According to DFT-r2SCAN, NbWSi4 (Amm2) (+2.4% biaxial strain in the (010) plane) has a volume of 15 Å3/atom.
According to rev-vdW-DF2, trigonal TiPbS2Se2 (P3m1) has a volume of 23 Å3/atom.
According to DFT-PBE, orthorhombic Cu3TaAs2I2 (Cmm2) (+1.5% equibiaxial strain in (010)) has a directional harmonic mean hole mass ⟨1/m_h*⟩⁻¹ of 0.432 m0.
At the DFT-PBEsol level, a 2D sheet of BiSbSeTe2 (uniaxially strained in-plane by +3%, normal to a shortest lattice vector) shows a conduction-band effective mass of 0.09 m0.
At the SevenNet-0 (machine-learned potential) level, trigonal ordered Ta0.5Nb0.5N (P-3m1) shows an incompressibility of 239 GPa.
At the PBE+U level, monoclinic K2CoO2 (P21/c) shows a largest on-site spin moment of 2.500 μ_B.
According to HSEsol, tetragonal NaBa4Sb3O (I4/mcm) has a calculated energy band gap of 1.1 eV.
At the HSE06@PBE level, hexagonal Ge2Sb2Te5 (shear strain of +1.2% between the [0001] and [1-100] directions) shows a calculated min. direct gap of 0.492 eV. As measured, unstrained Ge2Sb2Te5 (hexagonal, P-3m1) has an optical gap of 0.5 eV.
At the PET-OMat-S (machine-learned potential) level, orthorhombic Pd3Zn3Al2 (Pmm2) (under 9 GPa) shows a volume of 14 Å3/atom.
According to DFT-PBE, CdSnSi2O7 (C2) (-0.75% biaxial strain in the (001) plane) has a unit-cell parameter a of 6.804 angstrom, a lattice parameter b of 8.575 angstrom, a cell parameter along the c axis of 4.747 angstrom, a volumetric mass density of 4.901 g cm⁻³, an average nearest-neighbor distance ⟨d_NN⟩ of 1.731 angstrom and a distance from tin to the closest atom in its first coordination shell of 2.060 angstrom.
According to RPBE, TaWO4 (Cmmm) (remark: doubtful: it includes the strain energy of another functional's geometry) has an E_f of -2.0 eV atom⁻¹.
According to DFT-PBEsol, rhombohedral Li4Cu2AgAl (R-3m) has an electronic density of states near the Fermi level (within about 0.2 eV) of 0.354 states/eV per atom.
At the DFT-PBE level, SnSi2CGe2 (Imm2) shows a d_max from C to its first coordination shell of 1.893 angstrom.
At the MACE-MPA-0 (machine-learned potential) level, tetragonal ordered Zn0.5Cd0.5O (P4/mmm) (+2.4% equibiaxial strain in (100)) shows a volume of 12 Å3/atom.
At the DFT-PBEsol level, KEuAu2As2 (P-3m1) (remark: doubtful) shows an electronic density of states near the Fermi level (within about 0.2 eV) of 0.860 states/eV per atom and a spin polarisation of the electronic states near the Fermi level of 81.93 %.
According to LAK, Ni4Ag3In3 (P2/m) has a calculated energy band gap of 0.0 eV.